DFT results

According to r2SCAN on r2SCAN+rVV10 geometries, an N atom (in C8H24HfN4; bonded to 2 C and Hf; one of 3 alike) of reacted Hf(NMe2)4 (turned into C8H24ClHfN4 (with Cl from the slab, on Ge)) on germanium (100) surface in the 2×1 reconstruction with one chlorine atom bonded to each dimer atom (coverage 0.78 × 10¹⁴ cm⁻²) (remark: other products may be lower) has a Bader charge of N (ground state) of -1.29 e, a Bader charge of N (with the core hole, counting its charge) of -1.20 e, an adsorbate's gain of Bader electrons with the core hole (which overstates the charge transfer) of 0.18 and a range of the initial-state N 1s shifts over the like atoms (highest less lowest) of 0.30 eV.

At the HSE06 hybrid DFT level, an Ir atom occupying a Ga lattice site in β-gallium(III) oxide (C2/m, no. 12) (lowest-energy structure taken separately for each charge) (remark: not checked against measurements) shows a relaxation volume (charge 0) of 3.5 Å³, a slope of the formation energy with tensile biaxial strain in the (001) plane (charge 0) of -73 meV/% and a slope of the formation energy with tensile strain under uniaxial stress along [100] (charge 0) of -12 meV/%.

According to RPBE//rev-vdW-DF2, the decomposition of adsorbed SiHN(CH<sub>2</sub>CH(CH<sub>3</sub>)(O))(CH<sub>3</sub>)<sub>2</sub> to adsorbed 1-dimethylamino-2-propoxide and adsorbed SiH on Ni(111) (dmap: 1-dimethylamino-2-propoxide) (remark: not checked against measurements) has a reaction energy (each species adsorbed separately) of -0.20 eV.

According to RPBE//rev-vdW-DF2, N<sub>2</sub>H<sub>4</sub>* + F* → NH<sub>2</sub>NH* + HF* on Ru(0001) predosed to 11.8 F per nm² (simulation cell of 1.02 nm² in the surface plane) (remark: it binds differently on the clean surface) has an energy of the transition state less that on the clean surface, both relative to the gas of 0.97 eV.